Simulation summary

Compound & Symmetry & Case & Theory & Remark & Result \\
\hline
CrAu$_{2}$ & Pnma, #62 & pressurized to 6 GPa & r2SCAN meta-GGA & - & density of states N(E) averaged over approximately E$_{F}$ ± 0.4 eV 0.490 states/eV per atom; highest spin magnetic moment among all atomic sites 3.741 Bohr magnetons \\
Al$_{4}$NP$_{2}$Sb & Pm, #6 & Pm-ordered, unlike-pair fraction 46% & HSE06 hybrid DFT & - & density of states N(E) averaged over approximately E$_{F}$ ± 0.4 eV 0.096 states/eV per atom \\
CaCu$_{2}$O$_{3}$ & Pmmn, #59 & +1% (001) biaxial strain & DFT-LDA & - & density of states N(E) averaged over approximately E$_{F}$ ± 0.4 eV 0.286 states/eV per atom \\
RhPdIn$_{2}$ & P4/mmm, #123 & initial structure: P4/mmm, variant 1 & r²SCAN-L & - & density of states N(E) averaged over approximately E$_{F}$ ± 0.4 eV 0.458 states/eV per atom \\
ordered Hf$_{0.25}$Zr$_{0.75}$P & P3m1, #156 & - & M11-L & - & density of states N(E) averaged over approximately E$_{F}$ ± 0.4 eV 0.358 states/eV per atom \\
AlBNAs & P3m1, #156 & at the lattice parameters of AlBNP & DFT (PBEsol) & - & density of states N(E) averaged over approximately E$_{F}$ ± 0.4 eV 0.175 states/eV per atom \\
Sc$_{3}$ZrRu$_{4}$ & C2/m, #12 & - & r2SCAN meta-GGA & - & density of states N(E) averaged over approximately E$_{F}$ ± 0.4 eV 0.677 states/eV per atom \\
ScICl & P1 & -0.75% biaxial strain in the (001) plane & rev-vdW-DF2 & doubtful: the average over energy may be far from the value at the Fermi level itself, and can even change the other way & density of states N(E) averaged over approximately E$_{F}$ ± 0.4 eV 0.689 states/eV per atom \\
MgCd$_{2}$Sc$_{6}$Ga$_{3}$ & C2/m, #12 & - & HSE06 hybrid DFT & - & density of states N(E) averaged over approximately E$_{F}$ ± 0.4 eV 0.507 states/eV per atom \\
ordered HfS$_{0.5}$Te$_{1.5}$ & C2/m, #12 & +3% (100) biaxial strain, out-of-plane dimension fixed & rev-vdW-DF2 & - & density of states N(E) averaged over approximately E$_{F}$ ± 0.4 eV 0.231 states/eV per atom; strain energy 14.08 meV/atom; average in-plane stress (tensile positive) 2.505 GPa \\
Sr2Au10AlGa & P-4m2 & -2% uniaxial strain along [001] & r2SCAN meta-GGA & - & density of states N(E) averaged over approximately E$_{F}$ ± 0.4 eV 0.313 states/eV per atom; axial stress under uniaxial loading (tensile positive) -2.973 GPa \\
Ba$_{3}$Au$_{2}$Zn$_{2}$P$_{4}$ & P$\bar{3}$m1, #164 & pressurized to 6 GPa & DFT (PBEsol) & - & density of states N(E) averaged over approximately E$_{F}$ ± 0.4 eV 0.196 states/eV per atom \\